compound	space group	system	functional	remark	surface energy [J/m2]	experiment
Al₄As₃Sb(010) surface	Cm	4.1 Å thick film	MACE-MPA-0+D3(BJ) (machine-learned potential)	-	0.78	-
α-GeTe(112̄0) surface	R3m	16.9 Å thick film	LDA	doubtful: it includes the strain energy of another functional's geometry	0.49	-
GaAlN2	Cm	(010) surface, 7.9 Å film	PET-OMat-S+D3(BJ) (machine-learned potential)	-	2.40	-
hcp Co	P63/mmc	(0001) surface, 10.1 Å film	MACE-MPA-0 (machine-learned potential)	-	2.27	Co (β (HCP), P63/mmc): mean surface energy = 2.1 J/m²